First-principles data

1. NdMg₆Pt₃ [P-6m2]: DFT (r2SCAN) V/N 21 Å³/atom
2. TlFeCrF₆ [I-4m2]: PBE+U V/N 15 Å³/atom
3. EuNiGe [Pnma]: DFT (r2SCAN) V/N 21 Å³/atom
4. LiCaAuGe [F-43m]: DFT (r2SCAN) V/N 20 Å³/atom